DFT results

β-silicon nitride, P dopant on a Si site complexed with a C dopant on a N site (P$_{\mathrm{Si}}$–C$_{\mathrm{N}}$), charge -1, spin 1/2, on the N site with 3 Si at a mean 1.74 Å, about Cs symmetry, nucleus: Si with 4 N at 1.74 to 1.77 Å, 3.02 Å from the atom with the most spin | PBEsol on HSE06 geometries (remark: this charge is never the stable one; the isotropic part lacks core polarization) | isotropic HFCC of ²⁹Si: -34.6 MHz | anisotropic HF interaction constant b for ²⁹Si (defined by A∥ = a + 2b): -1.08 MHz
zinc-blende SiGe, missing Si atom complexed with a P dopant on a Ge site (v$_{\mathrm{Si}}$–P$_{\mathrm{Ge}}$), an ordered alloy, charge 0, spin 1/2, about Cs symmetry, nucleus: Si with 4 Ge at 2.40 Å, 6.08 Å from the atom with the most spin | PBEsol on HSE06 geometries (remark: the isotropic part lacks core polarization) | isotropic HFCC of ²⁹Si: -13.1 MHz | anisotropic HF interaction constant b for ²⁹Si (defined by A∥ = a + 2b): -1.77 MHz
alpha-quartz SiO2 (P3221), Pt on Si's site, charge 0, spin 1, about C2 symmetry, nucleus: Si with 4 O at 1.60 to 1.62 Å, 3.3 Å from the atom with the most spin, mean of 2 alike | r2SCAN on HSE06 geometries (remark: the isotropic part lacks core polarization) | isotropic HFCC of ²⁹Si: 3.97 MHz | anisotropic HF interaction constant b for ²⁹Si (defined by A∥ = a + 2b): -0.46 MHz
silicon, Co in an interstitial position complexed with a substitutional B atom (Co$_{\mathrm{i}}$–B$_{\mathrm{Si}}$), charge 0, spin 1, about C3v symmetry, nucleus: Si with 4 Si at 2.36 to 2.39 Å and 1 Co at 2.79 Å, 2.79 Å from the atom with the most spin, mean of 3 alike | DD-PBE0 on HSE06 geometries (remark: the isotropic part lacks core polarization) | isotropic HFCC of ²⁹Si: -12.5 MHz | anisotropic HF interaction constant b for ²⁹Si (defined by A∥ = a + 2b): -1.41 MHz
4H-silicon carbide, C self-interstitial (C$_{\mathrm{i}}$), 4H polytype, charge 0, spin 1, about Cs symmetry, nucleus: Si with 4 C at 1.78 to 1.89 Å, 2.64 Å from the atom with the most spin | DFT-HSE06 (remark: the isotropic part lacks core polarization) | isotropic HFCC of ²⁹Si: -52.0 MHz | anisotropic HF interaction constant b for ²⁹Si (defined by A∥ = a + 2b): -4.75 MHz
sinoite (disilicon dinitride oxide), missing N atom complexed with a F dopant on an O site (v$_{\mathrm{N}}$–F$_{\mathrm{O}}$), charge -1, spin 1/2, about C1 symmetry, nucleus: Si with 1 F at 1.68 Å, 2 N at 1.82 Å and 1 Si at 2.51 Å, with the most spin | r2SCAN on HSE06 geometries (remark: the isotropic part lacks core polarization) | isotropic HFCC of ²⁹Si: -269 MHz | anisotropic HF interaction constant b for ²⁹Si (defined by A∥ = a + 2b): -29.0 MHz
monoclinic hafnium oxide, Si dopant on a Hf site (Si$_{\mathrm{Hf}}$), charge +1, spin 1/2, about C1 symmetry, nucleus: Si with 5 O at 1.71 to 1.88 Å, part of the defect, 2.76 Å from the atom with the most spin | DD-PBE0 on HSE06 geometries (remark: the isotropic part lacks core polarization) | isotropic HFCC of ²⁹Si: 15.5 MHz | anisotropic HF interaction constant b for ²⁹Si (defined by A∥ = a + 2b): -0.50 MHz
IGZO (P2/m), Si dopant on a Ga site complexed with a N dopant on an O site (Si$_{\mathrm{Ga}}$–N$_{\mathrm{O}}$), Ga and Zn ordered in rows, charge +1, spin 1/2, on the O site with 2 Ga and 2 Zn at a mean 2.03 Å, about C1 symmetry, nucleus: Si with 3 O at 1.64 to 1.69 Å and 1 N at 1.76 Å, part of the defect, 1.76 Å from the atom with the most spin | DFT-HSE06 (remark: the isotropic part lacks core polarization) | isotropic HFCC of ²⁹Si: 35.2 MHz | anisotropic HF interaction constant b for ²⁹Si (defined by A∥ = a + 2b): -0.53 MHz